DFT results

Compound; Symmetry; Case; Method; Remark; Result
monoclinic HfO2; -; B interstitial (B_i), net spin 0 μB at charge -1 and 1 μB at charge -2; DD-r²SCAN; "a lower electronic state was found; one charge is never the lowest (negative U); such values missed their lab check"; optical ionization energy (vertical) for electron detrapping from charge -2 2.60 eV
a-InGaZnO (In:Ga:Zn = 1:1:2); -; "O atom (bonded to 2 In, 1 Ga and 1 Zn; 3.25 Å from the defect) at an O vacancy (charge 0; the missing O was bonded to 1 In, 1 Ga and 2 Zn; nearest metals Zn at 1.6 Å, In at 1.9 Å, Zn at 2.3 Å, Ga at 2.5 Å and Zn at 3.2 Å)"; DFT (r2SCAN); "not checked against measurements; a learned potential made the glass; it may ionize in a larger cell; includes a lasting rearrangement of the glass; with the core hole its sign may differ"; "ΔE_B(O 1s, initial state) with respect to the pristine-film O average -0.51 eV; O 1s binding energy shift in the initial-state approximation, relative to the same atom without the defect 0.09 eV"
CuAu-I AlAs2Ga; -; Rh substitutional on Ga (Rh_Ga), an ordered alloy; DFT (r2SCAN); this charge state isn't settled; "closest rhodium–arsenic distance, charge state 0 2.41 Å; displacement of Rh from the lattice site in charge state 0 0.01 Å; closest rhodium–arsenic distance, charge state -1 2.44 Å; displacement of Rh from the lattice site in charge state -1 0.02 Å"
bare Cu(111); -; "reaction RuO4 → RuO3* + O* at a full inhibitor layer of (dimethylamino)dimethyl(octyl)silane (bound by SiMe2(nOct)(NMe2) → SiC12H28N* + ½ H2; 1.3 per nm²), 1.48 nm² cell"; r²SCAN+rVV10; not checked against measurements; "apparent barrier (transition state vs. separated reactants) -3.13 eV; reaction barrier from the adsorbed state 0.88 eV; increase in TS energy caused by the inhibitor, relative to the uninhibited surface, each at its best site -0.32 eV; E(adsorbed products) − E(separated reactants) -3.23 eV"
Si(NMe2)4 adsorbed on hydroxylated α-Al2O3(0001), with 15.3 bridging OH per nm²; -; coverage 0.73 per nm², intact; r²SCAN+rVV10; not checked against measurements; ΔE_ads (negative means binding) -0.90 eV
amorphous InGaZnO4 (cooled at 270 K/ps); -; "O atom (bonded to 2 In and 2 Zn; 3.56 Å from the defect) at interstitial H (charge -1; as a hydroxyl; nearest metals Ga at 2.5 Å, In at 2.7 Å, Zn at 3.0 Å, In at 3.4 Å and In at 3.5 Å)"; HSE06 on r²SCAN geometries; "such values missed their lab check; a learned potential made the glass; it may ionize in a larger cell; metals trap two of the electrons, and in HSE06 such forms are almost never as stable as charge +1"; ¹⁷O quadrupolar coupling constant C_Q 2.18 MHz
coherently strained Al0.25Ga0.75N on GaN(0001); -; "N atom (bonded to 1 Al at 1.90 Å and 3 Ga at 1.96 Å; 1.0 Å into the Al0.25Ga0.75N from the interface at the Ga face (0001) of GaN) in a stack"; HSE06 ΔSCF; "atoms' shifts narrowly missed their lab check; one small model of the interface; the alloy is an ordered stand-in; includes this model's interface dipole"; nitrogen 1s binding energy minus its average over the interior of the GaN 0.01 eV
electron-impact ion-pair formation from gas-phase GaHBr2 giving GaHBr⁺ and Br⁻; -; -; B2GP-PLYP-D3(BJ)//ωB97X-D3(BJ); not checked against measurements; thermochemical threshold at 0 K 7.84 eV
gas-phase reaction GeH4 + NH3 → GeH3(NH2) + H2; -; -; transition-state theory on ωB97M(2)//PBE0-D3(BJ); "not checked against measurements; the barrier from the reactants' complex may be much higher"; "decadic logarithm of the rate per molecule (s⁻¹) at T = 200 °C with 100 Pa of the co-reactant -20.7; decadic logarithm of the rate per molecule (s⁻¹) at T = 300 °C with 100 Pa of the co-reactant -16.4; decadic logarithm of the rate per molecule (s⁻¹) at T = 400 °C with 100 Pa of the co-reactant -13.3"
hydrolytic Si–N scission mediated by aqueous H3PO4 in a Si(OH)3-N(SiH3)2 cluster representing silicon nitride; -; 3 further explicit waters, etchant at 1 mol/L, associative path; ωB97M-V/SMD//B3LYP-D4; this method missed its lab check; "electronic energy of the pre-reaction complex with respect to the separated reactants -58.0 kJ mol⁻¹; TS1 electronic energy relative to the free reactants (Si-O bond forms) 4.2 kJ mol⁻¹; electronic energy of INT1 (adduct) relative to the isolated reactants -25.7 kJ mol⁻¹; electronic energy of TS2 (H transfer) relative to the separated reactants -27.3 kJ mol⁻¹; electronic energy of the second intermediate (adduct) relative to the isolated reactants -36.2 kJ mol⁻¹; electronic energy of the third transition state (Si–N bond breaking) with respect to the separated reactants -33.3 kJ mol⁻¹"
amorphous GaZnO_x (Ga/Zn = 1/2); -; "Zn atom (neighbours O at 1.92, 1.93, 1.94 and 2.28 Å; nearest metal Ga at 2.72 Å; 2.33 Å from the defect) at an O vacancy (charge +1; the missing O was bonded to 1 Ga and 2 Zn; nearest metals Ga at 1.7 Å, Zn at 2.0 Å, Zn at 2.3 Å, Ga at 3.2 Å and Ga at 3.5 Å)"; DFT (r2SCAN); "not checked against measurements; a learned potential made the glass; the isotropic part lacks core polarization; this form is never the stable one in HSE06"; "contact hyperfine coupling to the Zn-67 nucleus -6.5 MHz; smallest-magnitude principal value of the ⁶⁷Zn hyperfine tensor -4.2 MHz; intermediate-magnitude principal value of the ⁶⁷Zn hyperfine tensor -6.7 MHz; ⁶⁷Zn hyperfine tensor eigenvalue of greatest magnitude -8.7 MHz"
beta-N4Si3; -; Mn substitutional on Si (Mn_Si), charge -2, 5 unpaired electrons, no free-carrier scattering, 1e20 defects/cm³; HSE06 (partly with r²SCAN force constants) + T-matrix and Boltzmann transport; "the same calculation in r2SCAN missed its lab check on dopants that give free carriers; leaves out scattering by the defect's spin or reorientation; this method makes the pure crystal's conductivity far too high"; "mean phonon-defect scattering rate τ⁻¹ at 2 THz from the mass perturbation V_M alone 0.13 ns⁻¹; mean phonon-defect scattering rate τ⁻¹ at 3 THz from the mass perturbation V_M alone 0.96 ns⁻¹; mean phonon-defect scattering rate τ⁻¹ at 4 THz from the mass perturbation V_M alone 2.7 ns⁻¹; mean phonon-defect scattering rate τ⁻¹ at 6 THz from the mass perturbation V_M alone 26 ns⁻¹; mean phonon-defect scattering rate τ⁻¹ at 8 THz from the mass perturbation V_M alone 43 ns⁻¹; mean phonon-defect scattering rate τ⁻¹ at 12 THz from the mass perturbation V_M alone 33 ns⁻¹"
one Cl atom replacing one O atom in amorphous In-Ga oxide (In:Ga atomic ratio 3:1); -; at an O site originally bonded to Ga at 1.84 Å, Ga at 1.88 Å, In at 2.18 Å; HISS; "a learned potential made the glass; not checked against measurements; one site in one model; the ion has left its site, so it's more like an interstitial near a neutral vacancy"; (1+/1-) charge transition level below the CBM -0.47 eV
lanthanum-doped wurtzite Al0.67Sc0.33N (8.33% of cation sites); -; (0001) film at 0% biaxial strain, one quasi-random Al28Sc16La4N48 cell; r²SCAN+rVV10; this method missed its lab check; "ordinary component of the high-frequency dielectric tensor, E ⊥ c 5.46; optical dielectric constant along the c-axis 5.58"
gaseous RuCpH(CO); -; name: carbonyl(cyclopentadienyl)hydridoruthenium; binary-encounter-Bethe (BEB) theory on Hartree-Fock orbitals with an ωB97M-V threshold; "not checked against measurements; Hartree-Fock's electronic state may differ from DFT's"; "total electron-impact ionization cross section Q_ion(50 eV) 17.5 Å²; total electron-impact ionization cross section Q_ion(70 eV) 18.7 Å²; total electron-impact ionization cross section Q_ion(100 eV) 18.4 Å²; total electron-impact ionization cross section Q_ion(200 eV) 15.0 Å²; total electron-impact ionization cross section Q_ion(500 eV) 8.98 Å²; total electron-impact ionization cross section Q_ion(1000 eV) 5.49 Å²"
low quartz (O2Si); -; B substitutional on Si (B_Si), charge -1, atom: O with 1 B at 1.47 Å and 1 Si at 1.58 Å, 1.5 Å from the defect; r²SCAN ΔSCF; such values missed their lab check; "O 1s core-level binding energy shift from the defect-free crystal -2.15 eV; initial-state term of ΔE_B(O 1s) (defective minus perfect crystal) -2.03 eV; screening contribution to the O 1s binding-energy shift with respect to the pristine crystal -0.12 eV"
asymmetric 22.6° grain boundary (13 -11 3)/(7 13 -9) (Σ13) in fcc Ir; -; -; DFT-PBEsol; not checked against measurements; E_GB 1.76 J/m^2
TiSi2; Cmcm; O migration by the interstitial mechanism, at the highest saddle for diffusion within the (010) plane, O next to 3 Si and 1 Ti; DFT (r2SCAN); -; "minimum O-Si distance 1.71 Å; minimum O-Ti distance 2.03 Å; O offset from the nearest ideal Si position 1.44 Å; site-to-site distance d for the O jump 1.49 Å"
cassiterite (O2Sn); -; Na substitutional on Sn (Na_Sn), charge -3, no free-carrier scattering, averaged over directions; PBEsol (partly with r²SCAN force constants) + T-matrix and Boltzmann transport; "the same calculation in r2SCAN missed its lab check on dopants that give free carriers; the defect's scattering is probably a little low; the change in the bonds probably reaches beyond the atoms calculated"; "critical defect density n_c for a 10% loss of lattice thermal conductivity (LTC) at 300 K 2.1e+19 per cm³; critical defect density n_c for a 50% loss of lattice thermal conductivity (LTC) at 300 K 3.1e+20 per cm³"
Mo(N(CH3)2)3 adsorbed on Si-terminated Mo5Si3(110); -; -; rev-vdW-DF2; -; longest intra-adsorbate C-N bond length 1.48 Å
gaseous IrH2Cl2; -; name: dichlorodihydridoiridium; ωB97X-D3(BJ); -; "Hirshfeld charge on Ir 0.28 e; net charge on each H atom from Hirshfeld population analysis 0.04 e; net charge on each Cl atom from Hirshfeld population analysis -0.18 e; Hirshfeld N_α − N_β for the Ir atom 0.69; unpaired spin population on each hydrogen from Hirshfeld analysis -0.01; unpaired spin population on each chlorine from Hirshfeld analysis 0.16"
m-ZrO2 (space group P21/c) with substitutional Gd at 6.25% and Ga at 6.25% of cation sites plus charge-compensating vacancies at 3.12% of O sites; -; stress-free, one quasi-random Zr28Gd2Ga2O62 cell; hybrid DFT (HSE06); "not checked against measurements; 4f levels left out"; computed E_gap (counting any defect levels) 5.42 eV
a-InGaZnO (In:Ga:Zn = 1:2:1); -; "O atom (neighbours Ga at 1.85 Å (which has 4 O), Ga at 1.96 Å (4 O), In at 2.11 Å (6 O); 3.69 Å from the defect) at interstitial H (charge -1; as H on metal; nearest metals Zn at 1.6 Å, Ga at 1.8 Å, In at 3.1 Å, Ga at 3.2 Å and Ga at 3.2 Å)"; DFT (r2SCAN); "not checked against measurements; a learned potential made the glass; usually not the lowest form at this charge; without the cell's charged background, about 0.2 eV higher per unit of positive charge; with the core hole its sign may differ"; "ΔE_B(O 1s, initial state) with respect to the pristine-film O average -0.74 eV; O 1s binding energy shift in the initial-state approximation, relative to the same atom without the defect -0.64 eV"
gas-phase dissociative electron attachment e⁻ + MeN=CH2 → H2CN⁻ + CH3; -; parent molecule: N-methylmethanimine; ωB97M-V//ωB97X-D3(BJ); not checked against measurements; thermochemical threshold at 0 K 2.58 eV
interstitial metal atom, Pb, in organosilicate low-k dielectric (SiCOH) with [CH3]/[Si] = 2/3; -; Fermi level at mid-gap; PBEsol on r²SCAN geometries; "not checked against measurements; the glass is a bond-switching model; a higher charge may be more stable"; minimum-energy charge state q 1 e
NiSi2 thermal ALD with alternating Ni(CO)4 and SiH3CH3 pulses, Ni(CO)4 first, on Si-terminated NiSi2(111); -; doses: 10 Pa for 2 s then 100 Pa for 10 s, with 5 s purges; a mean-field microkinetic model on r²SCAN+rVV10//rev-vdW-DF2 (worse than guessing on published processes); "this model missed its lab check; growth from the precursor alone may be false; the model has no sink for the precursor's carbon, so any that stays limits growth; saturation is unsure, as dense layers rebuild the surface; unlimited, CVD-like growth from an endless supply of gas, with solid C favoured"; "net number of Ni atoms deposited per unit area per cycle at 400 °C 0.28 atoms/nm²; net number of Si atoms deposited per unit area per cycle at 400 °C 0.56 atoms/nm²"
vapor-phase conversion of TaF5 and TiCl4 into TaClF4 and TiCl3F by exchange of ligands; -; -; collision-limit rate theory on PBE0-D3(BJ)//ωB97X-D3(BJ); "not checked against measurements; no saddle was found, and the real rate may be far lower"; "common logarithm of an upper bound on the second-order rate coefficient in cm³ molecule⁻¹ s⁻¹ at 100 °C in the infinite-pressure limit -9.9; common logarithm of an upper bound on the second-order rate coefficient in cm³ molecule⁻¹ s⁻¹ at 200 °C in the infinite-pressure limit -9.8; common logarithm of an upper bound on the second-order rate coefficient in cm³ molecule⁻¹ s⁻¹ at 300 °C in the infinite-pressure limit -9.7; common logarithm of an upper bound on the second-order rate coefficient in cm³ molecule⁻¹ s⁻¹ at 400 °C in the infinite-pressure limit -9.7"
amorphous indium gallium zinc oxide (In:Ga:Zn = 3:1:1 in atomic ratio) with interstitial chlorine; -; at a site where it rests at charge -1 as a chloride ion, with Cl bonded to In at 2.60 Å, In at 2.76 Å, In at 2.80 Å, In at 2.91 Å, Fermi level at the conduction band minimum, against ½Cl2; DD-PBE0; "a learned potential made the glass; not checked against measurements; one site in one model"; formation energy of the defect in the -1 charge state -0.79 eV
Si3Ti5; P6_3/mcm, no. 193; 0.2 at.% excess Si; RPBE + dilute-defect thermodynamics; the same calculation in r2SCAN missed its lab check on diffusion in compounds; "effective activation energy for Ti-vacancy-mediated diffusion in the basal plane at 300 °C (formation + migration) 4.52 eV; in-plane (⟂ c) effective diffusion activation energy at 300 °C, divacancy mechanism, including formation and migration terms 6.37 eV"
rutile TiO2 with 2 In for Ti and 1 O vacancy in 8 formula units; -; lowest arrangement found, stress-free, space group Imm2, the ideal rutile cell's axes a ≤ b; DFT-PBEsol; "not checked against measurements; undoped rutile TiO2 comes out much too soft; includes local shifts around the defects"; "mean Ti polar displacement along the a axis 0.071 Å; average Ti polar off-centering along b 0.071 Å; mean Ti polar displacement along the c axis 0.000 Å; ionic polarization calculated from formal charges 10.8 μC/cm2"
gas-phase formation of Sc(NH2NH)Br2 and HBr from ScBr3 and N2H4 by protonolysis; -; -; collision-limit rate theory on PW6B95-D3(BJ)//ωB97X-D3(BJ); "the same calculation in ωB97M-V missed its lab check on rates; no saddle was found, and the real rate may be far lower; the pair may be trapped as a complex; a second search found a slower path, over a saddle"; "common logarithm of an upper bound on the second-order rate coefficient in cm³ molecule⁻¹ s⁻¹ at 100 °C in the infinite-pressure limit -12.7; common logarithm of an upper bound on the second-order rate coefficient in cm³ molecule⁻¹ s⁻¹ at 200 °C in the infinite-pressure limit -12.0; common logarithm of an upper bound on the second-order rate coefficient in cm³ molecule⁻¹ s⁻¹ at 300 °C in the infinite-pressure limit -11.6; common logarithm of an upper bound on the second-order rate coefficient in cm³ molecule⁻¹ s⁻¹ at 400 °C in the infinite-pressure limit -11.2"
product complex of the gas-phase reaction Si(CH3)2(N(CH3)2)2 + SiH(OSiH3)3 → SiH(CH3)2(N(CH3)2) + Si(OSiH3)3(N(CH3)2); -; "singlet; second reactant: a molecular model of a hydride; surface modeled: silica"; PW6B95-D3(BJ)//ωB97X-D3(BJ); not checked against measurements; 298 K enthalpy referenced to the isolated reactants -38.1 kJ mol⁻¹